Simulation summary

Q: What does harmonic transition-state theory on r2SCAN+rVV10//rev-vdW-DF2 give for the reaction Ru(dmpd)2* → Ru(CH3C(CH2)CHC(CH2)CH2)(dmpd)* + H* on Ru(10-15) precovered with 1.2 dmpd per nm² (1.69 nm² cell, dmpd: 2,4-dimethylpentadienyl) (remark: the same calculation in rev-vdW-DF2 missed its lab check on clean surfaces' barriers; may be too fast, as any rise to the separated fragments isn't counted)?
A: The log10 of the reactive sticking probability at 300 °C, assuming no blocking by the layer is 0.0.

Q: What does harmonic transition-state theory on r2SCAN+rVV10//rev-vdW-DF2 give for the bond-breaking step H2O2* → OOH* + hydrogen adatom on molybdenum (110) with a preadsorbed CO density of 12.5 nm⁻² (1.12 nm² cell) (remark: the same calculation in rev-vdW-DF2 missed its lab check on clean surfaces' barriers; the barrier may be far too high, as the path may not begin at the reactant's lowest pose; any barrier to entering the layer is left out; only an estimate, as no saddle converged; may be too fast, as any rise to the separated fragments isn't counted; a reactant or product has no intact minimum)?
A: The log10 of the reactive sticking probability at 300 °C, assuming no blocking by the layer is -0.2.

Task: estimate the harmonic transition-state theory on r2SCAN+rVV10//rev-vdW-DF2 result for the reaction Rh(acac)(cod)* → Rh(CH3C(O)CHC(CH2)O)(cod)* + H* on Rh(211) precovered with 5.6 Al per nm² (1.78 nm² cell, acac: acetylacetonate, cod: 1,5-cyclooctadiene) (remark: the same calculation in rev-vdW-DF2 missed its lab check on clean surfaces' barriers; the slab's lower magnetic state isn't used; may be too fast, as any rise to the separated fragments isn't counted).
Answer: log10 of the reactive sticking coefficient at 300 °C 0.0

Task: estimate the harmonic transition-state theory on RPBE//rev-vdW-DF2 result for the reaction Ir(MeCp)(cod)* → Ir(cod)* + (MeCp)* on Ir(111) precovered with 3.7 NH per nm² (1.61 nm² cell, cod: 1,5-cyclooctadiene) (remark: the layer has a lower arrangement that the search missed; the barrier may be too high, as the path starts above the reactants' lowest state; the search may have missed a lower arrangement of the layer; the saddle is mainly another motion than the bond's breaking; may be too fast, as any rise to the separated fragments isn't counted).
Answer: log10 of the reactive sticking probability at 300 °C, assuming no blocking by the layer -24.5